Calculations on a neutral Al vacancy in MnGaAlO4 (Cmcm) (28-atom cell) with DFT-r2SCAN (remark: not the ground state) yield a total spin magnetic moment of the cell of 17 μB and a maximum site-projected spin moment of 3.841 μB.

Calculations on Ir substituting for Si (site 2 of 2) in coesite (SiO2) (C2/c) (1 in 8) with MS-B86bl yield a total spin magnetic moment of the cell of 1 μB and a maximum site-projected spin moment of 0.620 μB.